Calculated properties

compound & space group & system & functional & result \\
\hline
cadmium tin sulfide (CdSn$_5$S$_6$) & No. 6 & +1.5% biaxial strain in the (010) plane & r2SCAN+rVV10 & hole mass (harmonic mean over directions) 0.386 m_e; energy relative to the unstrained cell 1.750 meV/atom; mean in-plane stress, positive in tension 0.760 GPa \\
zinc indium gallium oxide (Zn$_4$InGaO$_7$) & No. 194 & - & r2SCAN meta-GGA & energy of formation -1.76 eV/atom \\